First-principles data

Formula, Symmetry, Method, Result
KCa2(HPO4)(H2PO4)3·2H2O, P1, r2SCAN, Fröhlich polaron constant α of conduction electrons 3.39; electron polaron binding energy 224 meV; electron polaron effective mass 1.1 m0; average LO phonon energy 63 meV
Y2Pd2O5, P42/m, r2SCAN, Fröhlich polaron constant α of conduction electrons 2.20; electron polaron binding energy 103 meV; electron polaron effective mass 2.4 m0; Fröhlich coupling constant α for holes 3.01; binding energy of the hole polaron 142 meV; hole effective mass including the polaron correction 5.5 m0
Li2TaNbO6, P4mm, r2SCAN, Fröhlich polaron constant α of conduction electrons 2.21; electron polaron binding energy 190 meV; electron polaron effective mass 1.1 m0; average LO phonon energy 84 meV
CuZnGaSe3, Cm, r2SCAN, Fröhlich polaron constant α of conduction electrons 0.182; electron polaron binding energy 5.3 meV; electron polaron effective mass 0.093 m0; Fröhlich coupling constant α for holes 0.452; binding energy of the hole polaron 13 meV; average LO phonon energy 29 meV